First-principles data

We ran ωB97M-V//r2SCAN+rVV10 with a CCSD(T) cluster correction on the etch step (*Si)2(*SiH)SiF + HF(g) + NH3(g) → (*Si)(*SiH)SiF2 + *SiH + NH3(g) (HF breaking the Si-Si back bond, with NH3 as the proton's relay) on Si(100)-(2×1), with one H on each dimer atom (1.18 nm² cell) (remark: r2SCAN+rVV10 missed its lab check on barriers) and found that its activation energy from the adsorbed state is 0.98 eV, its ETS relative to the separated reactants is 0.10 eV and its reverse activation barrier relative to the adsorbed products is 1.20 eV.
When the reaction O-H* + Hf(OMe)4 → O-Hf(OMe)3* + MeOH (first ligand exchange) on α-cristobalite SiO2(101) terminated by 4.9 non-geminal single silanol groups per nm² (1.63 nm² cell) is calculated with RPBE//r2SCAN+rVV10 (remark: r2SCAN+rVV10 missed its lab check on barriers), the activation energy from the adsorbed state is 0.02 eV, the TS energy vs. separated reactants is 0.14 eV, the Ea,rev (from adsorbed products) is 0.56 eV and the effective energy barrier including the desorption step (largest climb from any state to any later state) is 0.23 eV.